Calculated properties

crystal, method, remark, result
hexagonal cadmium selenide (11-20) on top of trigonal lanthanum oxide (0001), r2SCAN+rVV10, -, interfacial work of separation 0.641 J/m2; minimum distance across the interface d_min 2.24 angstrom; interface dipole Δ 0.921 eV
titanium nitride (100) on top of zinc antimonate (100), r2SCAN+rVV10, this method failed a lab check: work of separation, interfacial work of separation 2.62 J/m2
"P63/mmc WB2(0001) on Pna21 MgSiN2(120), fit 2", r2SCAN+rVV10, this method failed a lab check: work of separation, interfacial work of separation 3.38 J/m2
beryllium oxide (10-10) on top of lead fluorobromide (001), r2SCAN+rVV10, -, interfacial work of separation 0.474 J/m2; minimum distance across the interface d_min 2.58 angstrom; interface dipole Δ 0.0137 eV
4H silicon carbide (11-20) on top of Zn2PN3 (100), r2SCAN+rVV10, -, interfacial work of separation 3.68 J/m2; minimum distance across the interface d_min 1.83 angstrom; interface dipole Δ 1.99 eV
CuZn (110) on a N-terminated molybdenum mononitride (11−20) substrate, r2SCAN+rVV10, -, interfacial work of separation 1.12 J/m2; adhesion energy W_ad (capped at twice the metal's surface energy) 1.12 J/m2; contact angle 108 degrees; equilibrium interfacial distance d_0 1.09 angstrom
"R-3m SrCN2(01-12) on Pm-3m LaAlO3(110), fit 2", r2SCAN+rVV10, -, interfacial work of separation 0.956 J/m2; minimum distance across the interface d_min 2.07 angstrom; interface dipole Δ -1.15 eV
germanium monosulfide (100) on top of AlO2H (100), r2SCAN+rVV10, -, interfacial work of separation 0.346 J/m2; minimum distance across the interface d_min 2.87 angstrom; interface dipole Δ -0.127 eV
boron arsenide (110) on top of cubic germanium telluride (110), r2SCAN+rVV10, -, interfacial work of separation 0.968 J/m2; minimum distance across the interface d_min 2.05 angstrom; interface dipole Δ 0.487 eV
SrMg2Bi2 (0001) on top of hexagonal molybdenum ditelluride (0001), r2SCAN+rVV10, -, interfacial work of separation 0.391 J/m2; minimum distance across the interface d_min 3.12 angstrom; interface dipole Δ -0.398 eV
germanium monosulfide (001) on top of tetragonal zirconia (100), r2SCAN+rVV10, -, interfacial work of separation 1.06 J/m2; minimum distance across the interface d_min 1.87 angstrom; interface dipole Δ 0.695 eV
gold (110) on top of zirconium tritelluride (001), r2SCAN+rVV10, -, interfacial work of separation 1.25 J/m2; minimum distance across the interface d_min 2.70 angstrom; work function of Au minus that of ZrTe3 0.143 eV
PtIn2 (110) on top of aluminum antimonide (110), r2SCAN+rVV10, this method failed a lab check: work of separation, interfacial work of separation 1.45 J/m2
"Bi2OS2 (001) on top of indium antimonide (100), fit 2", r2SCAN+rVV10, -, interfacial work of separation 0.397 J/m2; minimum distance across the interface d_min 2.74 angstrom; interface dipole Δ -0.388 eV
Ta2GaC (0001) on top of aluminum (111), r2SCAN+rVV10, -, interfacial work of separation 3.95 J/m2; minimum distance across the interface d_min 2.63 angstrom; work function of Ta2GaC minus that of Al 0.927 eV
potassium bismuthide (10-10) on top of zinc oxide (10-10), r2SCAN+rVV10, -, interfacial work of separation 1.06 J/m2; minimum distance across the interface d_min 2.63 angstrom; interface dipole Δ -2.23 eV
sodium chloride (100) on top of zirconium trisulfide (001), r2SCAN+rVV10, -, interfacial work of separation 0.209 J/m2; minimum distance across the interface d_min 3.35 angstrom; interface dipole Δ 0.00114 eV
R-3 Ba2BiSbO6(11-20) on F-43m NbFeSb(110), r2SCAN+rVV10, -, interfacial work of separation 2.42 J/m2; minimum distance across the interface d_min 1.91 angstrom; interface dipole Δ -0.248 eV
"gold (111) on top of RbTmS2 (0001), fit 2", r2SCAN+rVV10, this method failed a lab check: work of separation, interfacial work of separation 0.458 J/m2
gallium arsenide (110) on top of tungsten diselenide (0001), r2SCAN+rVV10, -, interfacial work of separation 0.253 J/m2; minimum distance across the interface d_min 3.50 angstrom; interface dipole Δ 0.0210 eV
"Pd7Se2 (001) on top of gold (110), fit 4", r2SCAN+rVV10, -, interfacial work of separation 2.56 J/m2; minimum distance across the interface d_min 2.59 angstrom; work function of Pd7Se2 minus that of Au -0.292 eV
P63/mmc Sr(0001) on R-3m Bi4Te3(10-14), r2SCAN+rVV10, this method failed a lab check: work of separation, interfacial work of separation 1.84 J/m2
Pm-3m NdZn(111) on P-3m1 Ag2BaS2(0001), r2SCAN+rVV10, this method failed a lab check: work of separation, interfacial work of separation 2.76 J/m2
P42/mnm MoO2(100) on R-3c InBO3(10-11), r2SCAN+rVV10, this method failed a lab check: work of separation, interfacial work of separation 0.699 J/m2
"copper (111) on top of vanadium (110), fit 2", r2SCAN+rVV10, -, interfacial work of separation 4.20 J/m2; minimum distance across the interface d_min 2.42 angstrom; work function of Cu minus that of V 0.0972 eV
Pnma Sr3GeO(100) on Ia-3 Lu2O3(110), r2SCAN+rVV10, -, interfacial work of separation 1.07 J/m2; minimum distance across the interface d_min 2.32 angstrom; interface dipole Δ 0.275 eV
"ScPtSb (110) on top of silicon (100), fit 3", r2SCAN+rVV10, -, interfacial work of separation 2.20 J/m2; minimum distance across the interface d_min 2.35 angstrom; interface dipole Δ -0.640 eV
potassium lanthanum sulfide (0001) on top of molybdenum diselenide (0001), r2SCAN+rVV10, -, interfacial work of separation 0.211 J/m2; minimum distance across the interface d_min 3.29 angstrom; interface dipole Δ -1.38 eV
C2/c Nb2O5(100) on R-3 CaPtF6(01-12), r2SCAN+rVV10, -, interfacial work of separation 0.949 J/m2; minimum distance across the interface d_min 2.19 angstrom; interface dipole Δ -0.311 eV
tantalum dioxide (100) on top of InSbS3 (001), r2SCAN+rVV10, this method failed a lab check: work of separation, interfacial work of separation 0.518 J/m2
zinc selenide (110) on top of Gd3BiO3 (100), r2SCAN+rVV10, -, interfacial work of separation 1.11 J/m2; minimum distance across the interface d_min 2.00 angstrom; interface dipole Δ 1.21 eV
"Hf3Ge (100) on top of TbMg (110), fit 3", r2SCAN+rVV10, -, interfacial work of separation 2.68 J/m2; minimum distance across the interface d_min 2.91 angstrom; work function of Hf3Ge minus that of TbMg -0.0392 eV